Simulation summary

β1-Mg₃In (after r2SCAN structural relaxation) was studied in r²SCAN, where its product ρλ of resistivity and mean free path (constant mean free path, along a) equals 13.0 ×10⁻¹⁶ Ω m², its product ρλ of resistivity and mean free path (constant mean free path, along c) equals 12.6 ×10⁻¹⁶ Ω m² and its product ρλ of resistivity and mean free path (constant mean free path, from the conductivity's mean over directions) equals 12.8 ×10⁻¹⁶ Ω m².

the reaction CFBrI(g) + e⁻ → CBrI⁺(g) + F⁻(g) + e⁻ was studied in B2GP-PLYP-D3(BJ)//ωB97X-D3(BJ) (remark: not checked against measurements), where its thermochemical threshold energy at 0 K equals 9.22 eV.

Within transition-state theory on rev-vdW-DF2//r2SCAN+rVV10, the reaction O-GaEt2* + NH3 → O-GaEt(NH2)* + C2H6 (co-reactant's ligand exchange; following O-H* + GaEt3 → O-GaEt2* + C2H6; the grafted Ga is bonded to one O and one OH of the surface) on α-cristobalite SiO2(101) with 4.9 single silanols per nm² (1.63 nm² cell) (remark: r2SCAN+rVV10 missed its lab check on barriers) is found to have a log10 of the rate of crossing the barrier in s⁻¹ (from the gas at 1 Torr, per free site, 200 °C) of -0.4, a log10 of the rate of crossing the barrier in s⁻¹ (from the gas at 1 Torr, per free site, 300 °C) of -0.1, a log10 of the rate of crossing the barrier in s⁻¹ (from the gas at 1 Torr, per free site, 400 °C) of 0.2, a log10 of the rate constant of crossing the barrier in s⁻¹ (from the adsorbed state, 100 °C) of -1.9, a log10 of the rate constant of crossing the barrier in s⁻¹ (from the adsorbed state, 200 °C) of 1.0 and a log10 of the rate constant of crossing the barrier in s⁻¹ (from the adsorbed state, 300 °C) of 2.9.

Within r²SCAN, indium-doped wurtzite GaN (8.33% of cation sites) (zero pressure, one Ga₄₄In₄N₄₈ SQS) (remark: the same calculation in r2SCAN+rVV10 missed its lab check) is found to have an optical permittivity perpendicular to c of 5.54 and an optical permittivity along c of 5.71.

The reaction Si-C + H2O → Si-OH + H-C of one molecule with one Si-C bond in hydrogenated amorphous SiCN with 39 atomic percent hydrogen (simulated as Si₃₆N₂₂C₂₈H₅₄) (at one 1.91 Å bond picked for a low transition state, with the attacked Si bonded to 1 N and 3 C, and the leaving C to 4 Si at angles of 99°, 102° and 108° to the bond, at the transition state) was studied in r2SCAN+rVV10 (remark: the glass is a bond-switching model; other bonds change too; the highest of 3 saddles), where its Bader charge of the attacked Si equals 2.87 e, its Bader charge of the leaving C equals -2.64 e, its Bader charge of the molecule's O equals -1.41 e and its Bader charge of the transferred H equals 0.59 e.

Sb on In's site at the coherent twin boundary on (111) in InP (F-43m) (a rotation twin, charge 0) was studied in r2SCAN (VASP), where its Bader charge of Sb (on the site nearest the fault plane) equals 0.8 e, its shortest Sb-P distance (on the site nearest the fault plane) equals 2.695 Å, its displacement of Sb off its site (on the site nearest the fault plane) equals 0.01 Å, its Bader charge of Sb (far from the fault) equals 0.8 e, its shortest Sb-P distance (far from the fault) equals 2.698 Å and its displacement of Sb off its site (far from the fault) equals 0.01 Å.

Within LAK on r2SCAN geometries, an In atom (neighbours O at 2.04, 2.07, 2.08 and 2.10 Å; nearest metal Ga at 3.14 Å; 2.22 Å from the defect) at an O vacancy (charge +2; the missing O was bonded to 2 In and 1 Ga; nearest metals In at 2.2 Å, In at 2.4 Å, Ga at 2.8 Å, Ga at 3.1 Å and Ga at 3.4 Å) in a-InGaO (In:Ga = 1:1) (remark: such values missed their lab check, which had only other elements; a learned potential made the glass; includes a lasting rearrangement of the glass) is found to have a quadrupole coupling C_Q of ¹¹⁵In of 386 MHz and a field-gradient asymmetry η of 0.12.

Ge4 La1 Rh6 (P6̄m2) (after r2SCAN structural relaxation) was studied in HSE06 + Boltzmann transport with a constant mean free path (remark: the same calculation in r2SCAN missed its lab check), where its ordinary weak-field Hall coefficient at 295 K (negative if electron-like) (field along a) equals 5.10 ×10⁻¹⁰ m³/C, its ordinary weak-field Hall coefficient at 295 K (negative if electron-like) (field along c) equals -10.7 ×10⁻¹⁰ m³/C and its ordinary weak-field Hall coefficient at 295 K (negative if electron-like) (averaged over directions) equals -0.155 ×10⁻¹⁰ m³/C.

Within HSE06+rVV10 on r2SCAN+rVV10 geometries, single Re atom on freestanding graphene with a divacancy whose 4 edge carbons each bind a single H (remark: the same calculation in r2SCAN+rVV10 missed its lab check; the highest hop lies on one face, not in the crossing) is found to have an energy relative to an adatom on the pristine sheet (at the transition state for passing through) of -0.30 eV.

gaseous Zr(NHMe)(OMe)3 was studied in PBE0-D3(BJ), where its dipole moment equals 0.31 D, its HOMO energy equals -6.23 eV, its calculated HOMO-LUMO gap equals 5.91 eV, its zero-point energy equals 464.3 kJ/mol, its standard entropy at 298 K equals 545 J/(mol K) and its harmonic wavenumber of the strongest infrared band equals 1210 cm-1.

The reaction Hf(NMe2)4 → HfC8H24N4(H)* (in which the surface's O-H bond parts, with what it took from the surface in brackets; Hf(NMe2)4 = tetrakis(dimethylamido)hafnium) at a full inhibitor layer of 1,3-dimethylimidazol-2-ylidene (bound by IMe + H* → C5H9N2*; 0.8 per nm²) on amorphous HfO2 with 6.7 OH per nm² (1.19 nm² cell) was studied in r2SCAN+rVV10 (remark: not checked against measurements; crowded by its periodic images; one patch of a glass that a learned potential made), where its activation barrier (from the adsorbed state) equals 0.82 eV.

Within r²SCAN, bismuth impurity at the CSL Σ5 (210)[001] symmetric tilt boundary in fcc copper (Cu-site substitution, d = 1.7 Å from the GB plane, GB area per solute 0.86 nm²) (remark: this method missed its lab check) is found to have a segregation energy from a substitutional site in bulk Cu (negative if bound) of -0.97 eV.

AlH(acac)/Mo(110) (acac: acetylacetonate) was studied in rev-vdW-DF2 (remark: some starts fell apart, so it may be short-lived), where its net Bader charge on the adsorbate equals -0.89 e, its work function change on adsorption (one adsorbate per 1.12 nm²) equals -0.68 eV and its highest harmonic wavenumber of the adsorbate equals 3075 cm-1.

A surface O atom (bonded to 2 Zr, and to Hf of the adsorbate; 0.3 Å below the adsorbate-free surface's top heavy atom) beside the adsorbed product of the step O-H* + HfCl4 → O-HfCl3* + HCl on hydroxylated monoclinic ZrO₂(001) surface (7.5 bridging OH/nm²) (coverage = 0.93/nm2) was studied in HSE06 ΔSCF on r2SCAN+rVV10 geometries (remark: its lab check passed, but had no case like this; the product may have lower forms), where its core-level O 1s binding energy (from the vacuum level of the adsorbate-free surface, calibrated to one measured line) equals 535.32 eV and its core-level O 1s binding-energy shift (relative to the substrate's own line) equals 0.28 eV.

Within rev-vdW-DF2, CH₃NCH(a) → CH₂NCH(a) + H(a) on the Ir(111) facet (remark: not checked against measurements) is found to have a reaction energy (each species adsorbed separately) of 0.19 eV.

Within r2SCAN-D4//ωB97X-D3(BJ), the gas-phase ion-pair formation e⁻ + InCpCl2 → InCpCl⁺ (rearranged) + Cl⁻ + e⁻ (remark: not checked against measurements) is found to have a thermochemical threshold energy at 0 K of 7.14 eV.

Within ωB97M(2) with measured sublimation enthalpies and rev-vdW-DF2's formation energy of the solid, the reaction MoOCl4(g) + 6 Si2Cl6(g) + H2(g) → MoSi2(s) + 10 SiCl4(g) + H2O(g) (remark: the same calculation in ωB97M-V missed its lab check) is found to have a reaction enthalpy at 298 K of -6.14 eV.

Within LDA, erbium-doped wurtzite GaN (50% of cation sites) (zero pressure, one Ga₂₄Er₂₄N₄₈ SQS) (remark: not checked against measurements) is found to have a static permittivity perpendicular to c (at fixed strain) of 12.75 and a static permittivity along c (at fixed strain) of 15.97.

One impact of a neutral 15 eV Ar atom on clean W(110) (incident perpendicular to a 0 K slab, targeted 0.1 Å from the middle of the widest opening between the top atoms, undeflected path passing 1.57 Å from one top W atom and 1.73 Å from another, depths positive below and negative above the uppermost host atom) was studied in r2SCAN molecular dynamics (remark: one trajectory, not a mean), where its distance from the projectile to its nearest atom (at 52.1 fs) equals 1.92 Å, its distance from the projectile to its nearest atom (at 70.2 fs) equals 2.51 Å, its distance from the projectile to its nearest atom (at 82.6 fs) equals 3.14 Å, its distance from the projectile to its nearest atom (at 94.1 fs) equals 3.74 Å and its distance from the projectile to its nearest atom (at 105.5 fs) equals 4.29 Å.

Within LAK on r2SCAN geometries, an In atom (bonded to 6 O at 2.13 to 2.30 Å) in amorphous InGaZnO_x (In/Ga/Zn molar ratio 4/2/3) (quenched, defect-free, sample ID 4) (remark: such values missed their lab check, which had only other elements; a learned potential made the glass) is found to have a quadrupole coupling C_Q of ¹¹⁵In of -182 MHz.

Within r2SCAN+rVV10, the ligand transfer F* + TiCl4 → Cl* + TiFCl3, which hands Cl to a top Hf atom (originally bonded to 6 F) on HfF₄ (100) (surface unit cell of 1.52 nm²) (remark: not checked against measurements) is found to have an adsorption energy before reaction (negative if bound) of -1.04 eV, a reaction energy (from the separated reactants to the separated products) of 0.02 eV, a reaction energy (from the separated reactants to the adsorbed products, before desorption) of -0.68 eV and a desorption energy of the gaseous product of 0.70 eV.

A freestanding (111) thin film (t = 4.95 nm) of Al3 Sc1 (Pm3̄m) (21-layer slab at 300 K, current in the [12̄1] direction) was studied in PBEsol on rescaled r2SCAN geometries (remark: not checked against measurements), where its ballistic conductance per width equals 25.6 G₀/nm, its ballistic conductance per cross-sectional area equals 0.402 ×10¹⁵ S/m², its ratio to the bulk's ballistic conductance per area equals 0.710 and its ratio to the bulk's conductivity (at the same constant relaxation time) equals 0.531.

The v_{O}-Hᵢ complex in β-Ga₂O₃ (C2/m) (at the O site with 3 Ga neighbors (average distance 1.91 Å), spin moment 0 μB in the +3 charge state and 1 μB in the +2 charge state, with the +3 charge state in a metastable structure) was studied in DD-r2SCAN (remark: it has rearranged away from the named sites; one charge is never the lowest (negative U); the pair isn't bound at some charges; the host also self-traps holes; such values missed their lab check), where its vertical emission energy if radiative (hole capture at charge +2) equals 1.02 eV.

A surface Si atom (bonded to 3 Co and Si, and to N of the adsorbate; 0.1 Å above the adsorbate-free surface's top heavy atom; one of 2 alike) beside intact adsorbed ZrCp(NMe2)3 on Si-terminated bare CoSi₂(111) surface (outermost trilayer Si-Co-Si) (coverage = 0.91/nm2) was studied in r2SCAN ΔSCF on r2SCAN+rVV10 geometries (remark: its lab check passed, but had no case like this), where its core-level Si 2p3/2 binding energy (from the Fermi level, calibrated to one measured line) equals 99.37 eV, its core-level Si 2p3/2 binding-energy shift (relative to the substrate's own line) equals -0.02 eV, its initial-state part of the Si 2p3/2 shift (relative to the substrate's own line) equals -0.05 eV and its final-state (screening) part of the Si 2p3/2 shift (relative to the substrate's own line) equals 0.03 eV.

a 4-layer stack of BN in Ab Bc Ca Ac stacking (sites lettered from the bottom, anions in capitals) was studied in optB86b-vdW (remark: not checked against measurements), where its lattice constant (fixed at the lone layer's) equals 2.510 Å, its interlayer binding energy (per interface) equals 25.25 meV/Å², its electrostatic potential step (vacuum above minus below) equals 289.5 mV and its out-of-plane 2D polarization (positive upward) equals 2.563 pC/m.

The reaction Mg* + 2 Cl* + CH3OH(g) → Mg vacancy + MgCl(OCH3)(g) + HCl(g) at a top Mg atom (originally bonded to 5 Cl) on MgCl2(10-14) (1.56 nm² cell) was studied in rev-vdW-DF2//r2SCAN+rVV10 (remark: r2SCAN+rVV10 missed its lab check on which materials etch), where its overall reaction energy per atom removed equals 3.85 eV.

An H atom (neighbours Zn at 1.66 Å (which has 3 O), Zn at 1.69 Å (3 O); nearest O at 2.62 and 2.89 Å) at interstitial H (charge -1; as H on metal; nearest metals Zn at 1.7 Å, Zn at 1.7 Å, Ga at 2.8 Å, Zn at 3.4 Å and Ga at 3.5 Å) in amorphous InGaZnO4 was studied in HSE06 on r2SCAN geometries (remark: such values missed their lab check, which had only other elements; a learned potential made the glass; usually not the lowest form at this charge; includes a lasting rearrangement of the glass), where its quadrupole coupling C_Q of ²H equals 0.064 MHz and its field-gradient asymmetry η equals 0.45.

the reaction Rh(acac)(cod)* → Rh(CH3C(O)CHC(CH2)O)(cod)* + H* on Rh(111) precovered with 5.1 H per nm² (1.57 nm² cell, acac: acetylacetonate, cod: 1,5-cyclooctadiene) was studied in harmonic transition-state theory on r2SCAN+rVV10//rev-vdW-DF2 (remark: the same calculation in rev-vdW-DF2 missed its lab check on clean surfaces' barriers; the slab's lower magnetic state isn't used; may be too fast, as any rise to the separated fragments isn't counted), where its log10 of the forward rate constant in s⁻¹ (200 °C) equals 10.0, its log10 of the forward rate constant in s⁻¹ (300 °C) equals 10.5 and its log10 of the forward rate constant in s⁻¹ (400 °C) equals 10.9.

Within r²SCAN, C on As's site in CuAu-I ordered InGaAs2 (P-4m2) (an ordered alloy, in its lowest form at each charge) (remark: not checked against measurements) is found to have a relaxation volume (charge -1, Fermi level at the valence band top) of -29.6 Å³, a relaxation volume (charge -1, Fermi level at the conduction band bottom) of -45.0 Å³, a slope of the formation energy with tensile biaxial strain in the (001) plane (charge -1, Fermi level at the valence band top) of 153 meV/%, a slope of the formation energy with tensile strain under uniaxial stress along [100] of the tetragonal cell (charge -1, Fermi level at the valence band top, minimum over orientations) of 64 meV/% and a slope of the formation energy with tensile strain under uniaxial stress along [100] of the tetragonal cell (charge -1, Fermi level at the valence band top, maximum over orientations) of 87 meV/%.

An In atom (neighbours O at 2.11, 2.16, 2.18, 2.20, 2.33 and 2.40 Å; nearest metal Ga at 3.17 Å; 6.76 Å from the defect) at an O vacancy holding one H (charge 0; as H on metal; the missing O was bonded to 3 Ga; nearest metals Ga at 1.8 Å, Ga at 2.1 Å, Ga at 2.3 Å, Ga at 3.2 Å and Ga at 3.3 Å) in a-InGaO (In:Ga = 1:5) was studied in HSE06 on r2SCAN geometries (remark: not checked against measurements; a learned potential made the glass; it may ionize in a larger cell; this method's Ga and In couplings were 30 to 70% too small in two measured radicals; the isotropic part lacks core polarization; this form is never the stable one in HSE06), where its isotropic ¹¹⁵In hyperfine coupling equals 20.0 MHz, its principal ¹¹⁵In hyperfine value (smallest in size) equals 19.7 MHz, its principal ¹¹⁵In hyperfine value (middle in size) equals 20.0 MHz and its principal ¹¹⁵In hyperfine value (largest in size) equals 20.2 MHz.

Within LDA, Ca₂HfO₄ in the Ruddlesden-Popper structure ((001) film, ε_biaxial = +2%, SG Pbca, ideal RP axes a ≤ b) (remark: the same calculation in r2SCAN+rVV10 missed its lab check; r2SCAN+rVV10 missed a lab check of how strain shifts anatase's soft mode) is found to have a soft-mode frequency along a of 223 cm-1, a soft-mode frequency along b of 223 cm-1, a soft-mode frequency along c of 179 cm-1, a soft-mode share of the ionic permittivity along a of 0.15, a soft-mode share of the ionic permittivity along b of 0.15 and a soft-mode share of the ionic permittivity along c of 0.20.

The reaction Y* + F* + CH3OH(g) → Y(OCH3)* + HF(g) at a top Y atom (originally bonded to 8 F) on YF₃ (010) (surface unit cell of 1.66 nm²) was studied in ωB97M-V//r2SCAN+rVV10 (remark: not checked against measurements), where its reaction energy of the ligand's uptake equals 0.50 eV.